First-principles data

Crystal; Symmetry; Case; Theory; Remark; Result
H-terminated Si(111) (one H per surface Si atom); -; etch step (*Si)GeH2F + HF(g) + H2O(g) → *SiH + GeH2F2(g) + H2O(g) (HF breaking the last Ge-Si back bond, with H2O as the proton's relay), 1.15 nm² surface cell; rev-vdW-DF2//r2SCAN+rVV10; r2SCAN+rVV10 missed its lab check on barriers; "activation barrier (from the adsorbed state) 1.85 eV; transition-state energy (relative to the separated reactants) 0.94 eV; reverse barrier (from the adsorbed products) 1.48 eV"
the aqueous cleavage of the B-F bond of [B(OH)3-F]⁻ by water; -; 3 further explicit waters, in pure water, dissociative path; ωB97M-V/C-PCM//B3LYP-D4; "this method missed its lab check; the change with temperature is unreliable"; "log10 of the Eyring rate per bond in s⁻¹ (80 °C, in pure water) 6.8; log10 of the Eyring rate per bond in s⁻¹ (160 °C, in pure water) 6.4"
surface reaction SiBrI(ads) → SiBr(ads) + I(ads) on C49-TiSi2(021) with Si termination (lattice parameters a < c < b); -; -; optB88-vdW//rev-vdW-DF2; not checked against measurements; reaction energy (each species adsorbed separately) -0.79 eV
gas-phase dissociation 2-C4F6⁻ → CF3CC + CF3⁻; -; parent molecule: hexafluoro-2-butyne; ωB97M-V//ωB97X-D3(BJ); not checked against measurements; dissociation energy at 0 K 4.58 eV
low-density a-InGaZnO4 (ρ = 4.75 g/cm³); -; O atom (neighbours Ga at 1.82 Å (which has 4 O), Zn at 1.92 Å (4 O), In at 2.05 Å (5 O)), no defects, quench #3; LAK ΔSCF on r2SCAN geometries; "not checked against measurements; a learned potential made the glass"; core-level O 1s binding-energy shift (relative to its element's mean in the defect-free film) -0.01 eV
gaseous Hf(NMe2)2(OEt)⁺; -; singlet, cation of: bis(dimethylamido)(ethoxo)hafnium; ωB97X-D3(BJ); -; "shortest Hf-N distance (center to ligand) 1.969 Å; longest Hf-N distance (center to ligand) 1.989 Å; Hf-O distance 1.881 Å; N-Hf-N angle 112 degrees; smallest N-Hf-O angle 110 degrees; largest N-Hf-O angle 113 degrees"
Fe; Im-3m; interstitial H, ferromagnetic, under 1 bar of H2, if no compound forms; RPBE; -; "log10 of the solubility in H atoms per host atom (100 °C) -7.2; log10 of the solubility in H atoms per host atom (400 °C) -5.2; log10 of the solubility in H atoms per host atom (800 °C) -4.3"
CO-precovered Ru(0001) (7.9 CO per nm²) with adsorbed N2O; -; surface cell area 1.02 nm²; optB88-vdW//rev-vdW-DF2; "the same calculation in rev-vdW-DF2 missed its lab check on clean surfaces; an adsorbed state may be short-lived"; change in adsorption energy from the clean surface (positive if weaker) 0.43 eV
splitting of the Si(OH)F-Si bond by HF at a (100)-type edge atom of a water-solvated ten-atom silicon cage with dangling bonds saturated by hydrogen; -; 1 M etchant, 3 more waters treated explicitly, associative channel; ωB97M-V/SMD//B3LYP-D4; "this method missed its lab check; in ωB97M-V/SMD it lies below a neighboring minimum, so is no barrier from that side"; Gibbs energy of the third transition state relative to the separated reactants (2 H transfers, 25 °C) 40.4 kJ/mol
gaseous ClO3F⁺; -; doublet, cation of: fluorotrioxochlorine; ωB97X-D3(BJ); -; "shortest Cl-O distance (center to ligand) 1.380 Å; longest Cl-O distance (center to ligand) 1.500 Å; Cl-F distance 1.534 Å; smallest F-Cl-O angle 103 degrees; largest F-Cl-O angle 107 degrees; smallest O-Cl-O angle 108 degrees"
antipolar orthorhombic (Pbca) ZrO2 with uncompensated vacancies on 6.25% of the O sites; -; stress-free, Zr32O60 cell; r2SCAN+rVV10; not checked against measurements; energy relative to the polar Pca21 phase -18.5 meV per formula unit
the gas-phase dissociative ionization e⁻ + Ta(NEt)I3 → TaI3 + NEt⁺ (rearranged) + 2 e⁻; -; -; B2GP-PLYP-D3(BJ)//ωB97X-D3(BJ); "not checked against measurements; a ground state's spin is unsure"; thermochemical threshold energy at 0 K 13.65 eV
gaseous BF2(OH); -; name: difluoro(hydroxy)borane; ωB97M-V//ωB97X-D3(BJ); -; "O 2p share of the orbital emptied by vertical ionization 81 %; F 2p share of the orbital emptied by vertical ionization 16 %; root-mean-square radius of the orbital emptied by vertical ionization 1.2 Å"
clean Si(001)-(2×1) with one As substituted at the closest like top-layer site that is not bonded to the reaction site; -; reaction AsH3(g) → AsH2* + H* (dissociative adsorption) at the two atoms of one dimer (bare Si and bare Si), 2.36 nm² surface cell; HSE06-D3(BJ)//r2SCAN+rVV10; "r2SCAN+rVV10 missed its lab check on barriers; a lower path may exist; the adsorbed state is at another site"; activation barrier (from the adsorbed state) 0.70 eV
Al; #225; defect pair of interstitial hydrogen and off-center fluorine substituting for aluminum, 108-site cell, pair separation 2.19 Å, 2 common host neighbours, F with 3 and H with 4 Al neighbours; r2SCAN meta-GGA; "not checked against measurements; may include binding to the vacancy beside F; the interaction reaches far, so further shells and periodic images may matter"; binding energy (positive if they attract) 0.170 eV
complex stacking fault on (1 1 1) with displacement vector 1/6[1 1 -2] in L12 Al3Lu; -; -; r2SCAN + Landauer transport; this method missed its lab check on pure metals' clean boundaries; "specific resistance 1.06 fΩ m²; mean electron reflection probability 36.6 %; Landauer conductance per area 0.3445 ×10¹⁵ S/m²"